Calculated properties

formula & space group & theory & result \\
\hline
BaGe$_2$Te$_3$ & P$\bar{3}$m1, #164 & DFT-PBEsol & mean electron mass 0.17 electron masses \\
Sn$_4$GeTe$_5$ & R$\bar{3}$m, #166 & DFT-PBEsol & lattice constant a 4.388 Å; lattice constant c 53.90 Å; density 6.572 g/cm³; mean distance to the nearest neighbour 3.092 Å \\